Computed values

[optB88-vdW//rev-vdW-DF2] Ti(HI)NI* on N/Ti-terminated TiN(100) (remark: the same calculation in rev-vdW-DF2 missed its lab check): E_form using solid Ti and HI, NH3 and H2 gases as references = -2.92 eV
[hybrid DFT (HSE06)] near-interface O vacancy in SiO2/4H-SiC(11-20), 0.6 Å into the amorphous SiO2 from interface 2, at a site bonded to 1 C + 1 Si, Fermi level at the VBM of 4H-SiC, against O2 molecules (remark: one site in one model; not checked against measurements): E_f (q = +2) = 2.26 eV, E_f (q = +1) = 1.95 eV, E_f (q = 0) = 3.05 eV
[DD-PBE0] N on O's site in amorphous In-Ga-Zn oxide (In:Ga:Zn = 2:1:1), at an O site originally bonded to Ga at 1.79 Å, Zn at 1.93 Å, In at 2.08 Å, Fermi level at the conduction band minimum, against ½N2 and ½O2 (remark: a learned potential made the glass; not checked against measurements, and a related check on crystals missed; a single hole may be bound too weakly; one site in one model): E_f (q = 0) = 4.67 eV
[optB88-vdW//rev-vdW-DF2] MoHCl4* on Mo(110) (remark: the same calculation in rev-vdW-DF2 missed its lab check; some starts fell apart, so it may be short-lived): formation energy (reference species: Mo(s), HCl(g), H2(g)) = -5.98 eV
[hybrid DFT (HSE06)] F_O in amorphous In-Ga-Zn-O (In:Ga:Zn = 5:1:6), on a threefold O site with Zn (1.90, 1.93 Å) and In (2.09 Å) neighbors in the defect-free host, Fermi energy at the conduction band edge, with respect to ½F2 and ½O2 (remark: a learned potential made the glass; not checked against measurements; one site in one model; the ion has left its site, so it's more like an interstitial near a neutral vacancy; includes a lasting rearrangement of the glass): E_f (q = -1) = 0.51 eV
[hybrid DFT (HSE06)] O2 as a molecular interstitial in an amorphous oxide with cation composition Ga:Zn = 1:5, site: beside a void, species at charge 0: triplet O2, metal bonds: none for one O and Zn at 2.38 Å for the other, Fermi level: CBM, reference: O2 gas (remark: a learned potential made the glass; not checked against measurements, and a related check on crystals missed; without dispersion; one site in one model): E_f (q = 0) = 0.58 eV, E_f (q = -1) = -0.66 eV
[DD-PBE0] interstitial chlorine in amorphous InGaZnO4, at a site where it rests at charge -1 as a chloride ion, with Cl bonded to Zn at 2.39 Å, In at 2.70 Å, Zn at 2.71 Å, In at 2.83 Å, Fermi level at the conduction band minimum, against ½Cl2 (remark: a learned potential made the glass; not checked against measurements; one site in one model; includes a lasting rearrangement of the glass): E_f (q = -1) = -1.27 eV
[r2SCAN+rVV10//rev-vdW-DF2] CH3CH(C)NC(CH3)NCH(CH)CH3* on Co(0001) (remark: the same calculation in rev-vdW-DF2 missed its lab check; its magnetic state may differ from rev-vdW-DF2's): ΔE_f (vs. CH4(g), NH3(g), H2(g)) = 8.98 eV
[RPBE//rev-vdW-DF2] cyclo[CCHCHCHCH] adsorbed on Ni(111) (remark: the same calculation in rev-vdW-DF2 missed its lab check): reaction energy of formation from gaseous CH4 and gaseous H2 = 7.23 eV
[rev-vdW-DF2] CH3CH2CH2CH adsorbed on Si-terminated Mo3Si(110) (remark: this method missed its lab check): reaction energy of formation from gaseous CH4 and gaseous H2 = 2.59 eV
[rev-vdW-DF2] CHC(O)NC* on Ru(10-15) (remark: this method missed its lab check): formation energy w.r.t. CH4(g) + NH3(g) + H2O(g) + H2(g) = 3.77 eV
[rev-vdW-DF2] CH2C(O)CHC(CH2)O adsorbed on Rh(111) precovered with 4.0 N per nm², 1.01 nm² cell (remark: this method missed its lab check on clean surfaces): ΔE_f (vs. CH4(g), H2O(g), H2(g)) = 4.75 eV, shift in adsorption energy vs. the clean surface (positive if weaker) = 0.28 eV
[rev-vdW-DF2] Sc(CH3NC(CH3)NCH2) adsorbed on Sc/Si-terminated ScSi(010) (axes c < a < b) (remark: this method missed its lab check): E_form using solid Sc and CH4, NH3 and H2 gases as references = 2.87 eV
[rev-vdW-DF2] Ta((CH3)3CN)(N(CH3)2)2N adsorbed on N-terminated ε-TaN(10-11) (remark: this method missed its lab check): E_form using solid Ta and CH4, NH3 and H2 gases as references = 1.25 eV
[hybrid DFT (HSE06)] an interstitial O2 molecule in amorphous In-Ga-Zn oxide (In:Ga:Zn = 1:1:2), at a site beside a void where it rests at charge 0 as a triplet O2 molecule, with O bonded to no metal, and O bonded to no metal, Fermi level at the conduction band minimum, against O2 gas (remark: a learned potential made the glass; not checked against measurements, and a related check on crystals missed; without dispersion; one site in one model): E_f (q = 0) = 1.33 eV, E_f (q = -1) = 0.97 eV, E_f (q = -2) = 0.64 eV
[DFT (r2SCAN)] an interstitial N2 molecule in amorphous Ga-Zn oxide (Ga:Zn = 1:1), at a site beside a void where it rests at charge 0 as an N2 molecule, with N bonded to no metal, and N bonded to Zn at 2.21 Å, Fermi level at the conduction band minimum, against N2 gas (remark: a learned potential made the glass; not checked against measurements; without dispersion; one site in one model): E_f (q = 0) = 0.58 eV
[RPBE//rev-vdW-DF2] CH3C(CH3)CH3 adsorbed on Ru/Si-terminated CsCl-type RuSi(110) (remark: the same calculation in rev-vdW-DF2 missed its lab check): reaction energy of formation from gaseous CH4 and gaseous H2 = 3.63 eV
[RPBE//rev-vdW-DF2] CN* on Al/Ir-terminated IrAl(110) (remark: the same calculation in rev-vdW-DF2 missed its lab check): ΔE_f (vs. CH4(g), NH3(g), H2(g)) = 2.63 eV
[optB86b-vdW on r2SCAN geometries] TaC (tantalum carbide) in Fm-3m, cubic, neutral V_Ta center, rich limits from the elemental reference phases or the onset of spontaneous vacancy formation, neglecting secondary compound phases (remark: not checked against measurements): formation energy in the Ta-rich limit = 3.07 eV, formation energy in the C-rich limit = 2.47 eV
[DD-PBE0] substitutional F on the O site in amorphous In-Ga-O (In:Ga = 2:1), O site originally coordinated by Ga (1.90 Å) and two In (2.03, 2.18 Å), E_F at the CBM, referenced to ½F2 and ½O2 (remark: a learned potential made the glass; not checked against measurements; one site in one model): E_f (q = +1) = -1.08 eV
[r2SCAN+rVV10//rev-vdW-DF2] SiH2Cl adsorbed on the (10-12) facet of NbSi2 with Si as the terminating layer (remark: the same calculation in rev-vdW-DF2 missed its lab check): ΔE_f (vs. SiH4(g), HCl(g), H2(g)) = -1.85 eV
[rev-vdW-DF2] NiCl adsorbed on Ni-terminated δ-Ni2Si(100) (axes b < a < c) (remark: this method missed its lab check): formation energy (reference species: Ni(s), HCl(g), H2(g)) = -1.35 eV
[RPBE//rev-vdW-DF2] AlH(N(CH3)3) adsorbed on W(110) (remark: the same calculation in rev-vdW-DF2 missed its lab check): E_form using solid Al and CH4, NH3 and H2 gases as references = 1.33 eV
[optB88-vdW//rev-vdW-DF2] CHCHCHCHCH adsorbed on the (10-12) facet of TaSi2 with Si as the terminating layer (remark: the same calculation in rev-vdW-DF2 missed its lab check): reaction energy of formation from gaseous CH4 and gaseous H2 = 4.97 eV